Within r²SCAN+D3(BJ), As substituting for N (site 4 of 4) in YSc6N7 (Immm) (1 in 14) is found to have a substitution energy of 4.13 eV.
A film with its surfaces parallel to the (100) planes of Sn6Au2Pd (thickness ≈ 10 Å, indices referred to the ordered cell) was studied in HSE06, where its calculated band gap equals 0.00 eV.
MnCo3Ga4 (P4/mmm) was studied in HSEsol, where its calculated band gap equals 0.00 eV.
Within PBEsol, BiCoRbCl6 (11-20) (P312) (film thickness 13.4 Å) (remark: doubtful: the cell isn't fully relaxed) is found to have a net magnetic moment of 0.33 μB per atom.
IrCrTi2 (P4/mmm) was studied in PBEsol+DMFT, where its largest lasting moment of a d shell in the paramagnet equals 0.617 μB and its largest instantaneous moment of a d shell equals 2.087 μB.
The neutral point defect N_i in WTa (P-1) (32-atom supercell) was studied in vdW-DF, where its density of states within about 0.4 eV of the Fermi level equals 0.582 states/eV per atom.
Within PBEsol, ordered Mg0.4Cd0.6Se0.4Te0.6 (010) (Cm) (film thickness 6.7 Å) is found to have a surface energy of 0.37 J/m².
The point defect In_Al in AlAuTa2 (P4/mmm) (site fraction 1/8) was studied in r2SCAN, where its lattice constant a equals 2.872 Å, its lattice constant c equals 8.251 Å, its mean distance from the doped site to its 12 nearest neighbours equals 2.888 Å and its change in volume per atom equals 1.188 %.
Within optPBE-vdW, ZnKSb (11-20) (P-6m2) (film thickness 11.2 Å) (remark: doubtful: it includes the strain energy of another functional's geometry) is found to have a surface energy of 0.47 J/m².
Within TASK, a (10-11) film of W3Te4 (about 14 Å thick, with S for the outermost Te) is found to have a work function of 4.74 eV.
W substituting for In (site 2 of 2) in γ-InSe (R3m) (1 in 14) was studied in HSE06+SOC (remark: doubtful: the moment doesn't fit the electron count, so bands are partly filled on this k-mesh), where its net spin moment of the cell equals 1.262 μB, its largest spin moment on one atom equals 0.927 μB and its largest orbital moment on one atom, in size equals 0.197 μB.
Nb5Ge3 (P6_3/mcm) was studied in AM05, where its density of states within about 0.4 eV of the Fermi level equals 0.747 states/eV per atom.
Within PBEsol, a neutral Ga vacancy (site 3 of 5) in Ga5Al3P5As3 (P1) (32-atom cell) (remark: doubtful: the moment doesn't fit the electron count, so bands are partly filled on this k-mesh) is found to have a net spin moment of the cell of 0.556 μB and a largest spin moment on one atom of 0.079 μB.
Ti2AlKO6 (100) (C2/c) (film thickness 8.4 Å) was studied in PBEsol, where its ionization potential equals 4.83 eV.
Within r2SCAN, Ru4Ba4As3PF4 (I4mm) is found to have an energy of mixing from BaRuPF and BaRuAsF in the P4/nmm structure of -1.816 meV/atom.
The neutral point defect V_C (next to 5 Nb and 1 Ti) in TaNb4TiC6 (P1) (36-atom supercell) was studied in r2SCAN, where its mean outward shift of the defect site's first shell of neighbours equals 0.115 Å and its largest shift of a host atom equals 0.137 Å.
The neutral point defect Pt_W in Pt3Mo7W2 (Pm) (24-atom supercell) was studied in optB88-vdW, where its density of states within about 0.4 eV of the Fermi level equals 0.783 states/eV per atom.
Within PET-MAD-S 1.6 (machine-learned potential), NbScHfB6 (P-6m2) is found to have a bulk modulus of 194 GPa.
Within r²SCAN+SOC, the neutral point defect Cu_Ge (4-fold site) in CuPt4Ca2Ge3 (P-4m2) (30-atom supercell) is found to have a density of states within about 0.4 eV of the Fermi level of 0.447 states/eV per atom.
Within LDA, the point defect Li_Au (next to 10 Au and 2 Sn) in SnAu5 (R32) (site fraction 1/20) (remark: doubtful: it includes the strain energy of another functional's geometry) is found to have a substitution energy of -1.27 eV.
The point defect Cu_Pt in orthorhombic platinum silicide (Pnma) (12.5% Cu substitution) was studied in HSE06, where its density of states within about 0.4 eV of the Fermi level equals 0.201 states/eV per atom.
The point defect Sb_Te (site 4 of 6) in Ge3Bi2Te6 (Cm) (site fraction 1/18) was studied in r²SCAN+rVV10, where its lattice constant a equals 7.348 Å, its lattice constant b equals 4.241 Å, its lattice constant c equals 21.54 Å, its mean distance from the doped site to its 6 nearest neighbours equals 3.145 Å and its change in volume per atom equals -0.710 %.
Within LDA, the (010) surface of Rh3Co7 (Amm2) (12.8 Å film) is found to have a calculated band gap of 0.00 eV.
Ti2NbSiC4 (Pm) was studied in HSE06 (remark: doubtful: a reported test of magnetic order or of stability may not show what is said of it), where its volume equals 11.5 Å³ per atom.